Computed values

[PBEsol] otherwise clean Si(001)-(2×1) surface, band of the wag of SiH2 bonded to Ge and Si (one mode per cell) at the reacting site before the step SiH2* → SiH* + H* (bridging neighbouring atoms of two dimers in one row (Si and Ge)), computational cell 2.4 nm² in area: harmonic wavenumber = 603 cm-1
[rev-vdW-DF2] amorphous SiO2 slab bearing 4.1 OH per square nanometer of surface, band of the O-H stretch of hydrogen-bonded OH bonded to Si (the higher in wavenumber of 2 such; one mode per cell) at the reacting site before the step O-H* + Hf(NEtMe)4 → O-Hf(NEtMe)3* + HNEtMe, computational cell 1.5 nm² in area (remark: such values missed their lab check in r2SCAN+rVV10; one small patch, and a learned potential made the glass): harmonic wavenumber = 3445 cm-1
[r²SCAN+rVV10] β-Si3N4(0001) with 6.0 NH2/nm² and 6.0 NH/nm², band of the symmetric N-H stretch of hydrogen-bonded NH2 bonded to Si (one mode per cell) at the reacting site after the step N-H* + MoF6 → N-MoF5* + HF, computational cell 1.5 nm² in area (remark: such values missed their lab check in r2SCAN+rVV10; the product may have lower forms): harmonic wavenumber = 3487 cm-1, harmonic wavenumber with D in place of H = 2522 cm-1